DFT results

formula  space group  theory  result
orthorhombic scandium palladium phosphide (ScPdP)  Pnma, #62  r²SCAN  mean Bader charge (Sc) 1.63 e; mean Bader charge (Pd) -0.49 e; mean Bader charge (P) -1.15 e
monoclinic LiZr$_{2}$(PO$_{4}$)$_{3}$ (lithium zirconium phosphate)  P2$_{1}$/c, #14  r²SCAN  hole mass (at 4° from a) 6.6 m_e; hole mass (at 4° from the normal to the ab plane) 9.5 m_e; hole mass (along b) 15 m_e
orthorhombic C$_{18}$H$_{12}$ClCu$_{2}$N$_{4}$O$_{2}$  Ama2, #40  r²SCAN+rVV10 shifted to the HSE06 gap  refractive index at long wavelengths 1.92; electronic permittivity 3.70; refractive index at 589 nm 2.01; birefringence at long wavelengths 0.408; birefringence at 589 nm 0.474; Abbe number 13
tetragonal Ni-Pt compound NiPt$_{3}$  I4/mmm, #139  r²SCAN  states at the Fermi level per eV per atom of its element (Ni 3d) 1.68; states at the Fermi level per eV per atom of its element (Pt 5d) 0.99